{"compound": "α-lithium aluminium oxide", "space_group": "R-3m", "method": "r²SCAN", "energy above hull (E_hull) [meV/atom]": 0.0, "cohesive energy per atom [eV/atom]": 5.68, "crystallographic density Dx [g/cm³]": 3.42, "measured": "density 3.4 g/cm³ (α, theoretical density)"}
{"compound": "monoclinic AsSbTe3", "space_group": "C2/m", "system": "n-type carriers", "method": "r²SCAN with spin–orbit coupling", "remark": "The undoped crystal's own electrons and holes change the coefficient by 10 μV/K or more up to 10¹⁸ per cm³ at 300 K, up to 10¹⁹ at 600 K and up to 10²⁰ at 900 K, and the second set's often at heavier doping and lower temperature too. Those values hang on the gap, and on giving electrons and holes the same relaxation time. r2SCAN usually makes a gap too narrow. HSE06 gives these bands a gap of 0.35 eV", "max. power factor/τ (T = 300 K) [×10¹⁰ W/(m K² s)]": 9.5, "max. power factor/τ (T = 600 K) [×10¹⁰ W/(m K² s)]": 29, "max. power factor/τ (T = 900 K) [×10¹⁰ W/(m K² s)]": 48}